- adsorbate-free W (110) facet, surface W atom (bonded to 10 W, and to Cl of the adsorbate; level with the adsorbate-free surface's top heavy atom) beside intact adsorbed MoO2Cl2, adsorbate coverage of 0.88 per nm²: RPBE ΔSCF on r2SCAN+rVV10 geometries (remark: its lab check passed, but had no case like this; partly dissociated, with a bond stretched by over 18%; at best metastable, as a reacted form is lower) W 4f7/2 binding energy (referenced to the Fermi level, calibrated to one measured line) 31.28 eV, ΔEB(W 4f7/2) relative to the substrate line -0.11 eV